At the r²SCAN+rVV10 on rescaled r²SCAN geometries level, B bound to the Ni vacancy in cubic trinickel silicide (Ni3Si) in Pm-3m, no. 221 (remark: not checked against measurements) shows a log10 of the vacancy concentration per host atom required to trap 50% of the B at 100 °C of -24.2, a log10 of the vacancy concentration per host atom required to trap 50% of the B at 400 °C of -14.2 and a log10 of the vacancy concentration per host atom required to trap 50% of the B at 800 °C of -9.6.